Calculated properties

aqueous wet-etch step in which H3PO4 breaks the Si-Br bond of Si(SiH3)3-Br (a cluster model for silicon previously etched with a halogen), explicit solvation by 3 further H2O, 1 mol dm⁻³ etchant, by an associative mechanism / ωB97M-V/SMD//B3LYP-D4 (remark: this method missed its lab check) / electronic energy ΔEel of the second TS (H transfer with rupture of the Si–Br bond) referenced to the infinitely separated reactants -49.4 kJ/mol
oxidation of the Si-H bond of Si(OH)3-H by H2O2 in aqueous NH3, nonconcerted oxidation, 3 additional explicit H₂O, 1 M preformed etchant complex / ωB97M-V/SMD//B3LYP-D4 (remark: this method missed its lab check; probably too high, as this functional overestimates saddles with a long O-O bond) / second-TS electronic energy referenced to the separated reactants, H-O forms, Si-H breaks, O-O breaks and H transfer 19.2 kJ/mol